Calculated properties

According to HSE, a (001)-oriented surface of PtPd$_2$Cu intermetallic (space group Cmcm, orthorhombic) (7.6 Å thick film) (remark: doubtful) has an average DOS within approximately ±0.2 eV of the Fermi level of 0.776 states/eV per atom.

According to AM05, a (010)-oriented surface of Hf$_6$In$_5$Sb (hafnium indium antimonide) (space group Cmmm, orthorhombic) (6.6 Å thick film) has an average DOS within approximately ±0.2 eV of the Fermi level of 0.895 states/eV per atom.

At the r²SCAN+rVV10 level, a nanosheet of MnCoS$_2$ (manganese cobalt sulfide) (space group P$\bar{4}$m2, tetragonal) (layer number N = 1) shows an average DOS within approximately ±0.2 eV of the Fermi level of 0.566 states/eV per atom.

At the SCAN+rVV10 level, a (110)-oriented surface of BaAg$_3$Sb$_2$ (barium silver antimonide) (space group C2/m, monoclinic) (13.2 Å thick film) shows an average DOS within approximately ±0.2 eV of the Fermi level of 0.195 states/eV per atom.

At the r²SCAN+SOC level, a (010)-oriented surface of Ba$_4$AuAg$_2$ intermetallic (space group C2/m, monoclinic) (12.0 Å thick film) shows an average DOS within approximately ±0.2 eV of the Fermi level of 0.806 states/eV per atom.

According to r²SCAN, the (10-10) surface of MgSc2Pd3 (space group P-3m1) (11.9 Å film) has an average DOS within approximately ±0.2 eV of the Fermi level of 0.570 states/eV per atom.

According to GGA-PBEsol, the (110) surface of Sc5Co4Pd (space group P4/mmm) (8.7 Å film) has an average DOS within approximately ±0.2 eV of the Fermi level of 0.895 states/eV per atom.

At the GGA-PBEsol level, a (100)-oriented surface of Ti$_5$Pd intermetallic (space group Cmmm, orthorhombic) (8.7 Å thick film) shows an average DOS within approximately ±0.2 eV of the Fermi level of 1.523 states/eV per atom.